First-principles data

Calculations on a neutral La antisite on the Cu site (La_Cu) (4-fold site) in Cu7LaO12 (space group Im-3, no. 204) (40-atom cell) with HISS yield a density of states within about 0.4 eV of the Fermi energy of 0.199 states/eV per atom.

Calculations on a slab cut parallel to the (001) plane of BiLaO4 (about 10 Å thick (on the ordered crystal's own axes)) with r2SCAN yield a conduction band minimum below the vacuum level of 4.83 eV.

With r2SCAN, we obtain for a Zr-for-Ti substitution (Zr_Ti) in NTiV2 (space group P4/nmm, no. 129) (1 in 8) a lattice constant a of 3.048 Å, a length of lattice vector c of 10.17 Å, an average of the 5 shortest interatomic distances from the doping site of 2.212 Å and a relative change in mean atomic volume of 1.632 %.

With HSE06, we obtain for a neutral vacancy on the Zn sublattice (V_Zn) (next to 4 Se) in Mg2Se3TeZn2 (space group Cm, no. 8) (32-atom cell, from the pure elements) (remark: doubtful: it includes the strain energy of another functional's geometry) a formation enthalpy of 4.49 eV.

With r2SCAN, we obtain for a Zn-for-Al substitution (Zn_Al) (site 7 of 7) in Al11Ti5 (space group P4mm, no. 99) (1 in 22) a lattice constant a of 3.908 Å, a length of lattice vector c of 16.37 Å, an average of the 12 shortest interatomic distances from the doping site of 2.827 Å and a relative change in mean atomic volume of -0.243 %.

With r2SCAN+SOC, we obtain for ordered W0.5Mo0.5Si (space group P4mm, no. 99) an E_f of -0.29 eV atom⁻¹.

Calculations on a Pb-for-Ti substitution (Pb_Ti) (site 2 of 2) in HfN4Ti2Zr (space group P4mm, no. 99) (1 in 8) with HSE06 yield a density of states within about 0.4 eV of the Fermi energy of 0.261 states/eV per atom.

With r2SCAN+SOC, we obtain for Mo3Ti2(11-20) surface (space group R-3m, no. 166) (11.0 Å film) a specific surface energy of 2.52 J/m2.

Calculations on layered lithium niobite with HSE06 yield a calculated bandgap energy of 2.42 eV.

Calculations on the (10-10) surface of LaCu3Ge2 (space group P63/mmc) (7.1 Å film) with PBEsol yield a workfunction of 3.53 eV.

Calculations on BCo2Fe(010) surface (space group Pnma, no. 62) (13.0 Å film) with PBEsol yield an average nearest-neighbor distance ⟨dNN⟩ of 2.015 Å, a film thickness (nucleus to nucleus) of 12.05 Å and a minimum interatomic distance of 1.959 Å.

Calculations on CrIr5 (space group P-62m) with PBEsol yield a bulk modulus B0 of 374 GPa.

With HSE03, we obtain for CN3Nb3Ti(11-20) surface (space group R3m, no. 160) (4.6 Å film) a workfunction of 3.70 eV.

With MS0, we obtain for a Pb-for-In substitution (Pb_In) (3-fold site) in diindium sulfide (space group R-3m, no. 166) (1 in 16) (remark: doubtful: it includes the strain energy of another functional's geometry) a substitutional energy of 0.45 eV.

Calculations on AlO3V(001) surface (space group P21/m, no. 11) (14.0 Å film) with r2SCAN+D3(BJ)-ATM (remark: not the ground state; doubtful: it includes the strain energy of another functional's geometry) yield a specific surface energy of 0.81 J/m2.

Calculations on an Au-for-vanadium substitution (Au_V) in C15 TaV2 (1 in 16) with r2SCAN yield a lattice constant a of 7.128 Å, an average of the 6 shortest interatomic distances from the doping site of 2.593 Å and a relative change in mean atomic volume of 1.066 %.

Calculations on a neutral Ni antisite on the Pt site (Ni_Pt) in CoFe2Ni3Pt2 (space group P4mm, no. 99) (32-atom cell) with PBEsol yield a density of states within about 0.4 eV of the Fermi energy of 0.917 states/eV per atom, a spin polarization around the Fermi energy of -52.94 %, a total spin moment ms of the cell of 40.82 μB and a maximum atom-resolved spin moment of 2.987 μB.

Calculations on a neutral Rh vacancy in LaRh2B2N (space group I4/mmm) (30-atom cell) with r2SCAN yield an average nearest-neighbor outward relaxation at the defect site of 0.086 Å and a maximum host-atom displacement of 0.100 Å.

Calculations on spinel magnesium gallium oxide (space group Fd-3m, no. 227) with DD-RSH-CAM yield a calculated bandgap energy of 6.74 eV.

With HLE17, we obtain for a slab cut parallel to the (001) plane of CdNaO2Rb (about 7 Å thick (on the ordered crystal's own axes), with K for the outermost Rb) a conduction band minimum below the vacuum level of 2.59 eV.

Calculations on an isolated sheet of HfS8Ti2Zr (space group C2/m, no. 12) (1 layer) with LDA yield a calculated minimum direct energy gap of 0.334 eV.

With r2SCAN+D3(BJ), we obtain for a Sb-for-Se substitution (Sb_Se) (site 7 of 8) in HfSe8Sn2Zr (space group P3m1, no. 156) (1 in 32) a lattice constant a of 3.799 Å, a length of lattice vector c of 24.78 Å, an average of the 3 shortest interatomic distances from the doping site of 2.921 Å and a relative change in mean atomic volume of -0.155 %.

Calculations on Cd2CuO8P2(001) surface (space group P-1, no. 2) (13.0 Å film) with HSE06 yield a total magnetic moment per atom of 0.08 μB/atom.

Calculations on Al substituting for Cu in Au3Cu (space group Pm-3m) (1 in 8) with r2SCAN yield a substitutional energy of -0.75 eV.

With HISS, we obtain for Pb2Ru (space group I4/mcm, no. 140) an elastic-constant Debye temperature TD of 221.8 K.

With PBEsol, we obtain for Bi2Mg4N (space group I4/mmm, no. 139) a density of states within about 0.2 eV of the Fermi energy of 0.345 states/eV per atom, a Hill-averaged shear modulus GH of 17.49 GPa, a modulus of elasticity (Hill average) of 47.81 GPa, an elastic stiffness c11 of 88.83 GPa, an elastic stiffness c12 of 54.30 GPa and an elastic stiffness c13 of 37.98 GPa.

With r2SCAN, we obtain for AgScZn2(110) surface (space group Fm-3m, no. 225) (9.0 Å film) a density of states within about 0.2 eV of the Fermi energy of 0.373 states/eV per atom.

Calculations on Ru3Ti4W (space group P4/mmm, no. 123) with PBEsol yield a density of states within about 0.2 eV of the Fermi energy of 0.542 states/eV per atom, a Hill-averaged shear modulus GH of 101.9 GPa, a modulus of elasticity (Hill average) of 265.7 GPa, an elastic stiffness c11 of 390.8 GPa, an elastic stiffness c12 of 155.8 GPa and an elastic stiffness c13 of 139.6 GPa.

Calculations on a vanadium-for-Ta substitution (8-fold site) in NbTa2W4 (space group Cm, no. 8) (1 in 8) with HSE06 (remark: doubtful: it includes the strain energy of another functional's geometry) yield a substitutional energy of 0.07 eV.

Calculations on a Hg-for-Al substitution (Hg_Al) (6-fold site) in Al7Nb6 (space group R-3m, no. 166) (1 in 28) with HSE06 yield a density of states within about 0.4 eV of the Fermi energy of 0.468 states/eV per atom.

With PBEsol+D3(BJ), we obtain for the (100) surface of Al2PAs (space group Pmn21) (3.9 Å film) (remark: doubtful: it includes the strain energy of another functional's geometry) a specific surface energy of 0.99 J/m2.

With HSE06, we obtain for a neutral Cu antisite on the Pt site (Cu_Pt) in Al3CuNiPt (space group P3m1, no. 156) (36-atom cell) a density of states within about 0.4 eV of the Fermi energy of 0.208 states/eV per atom.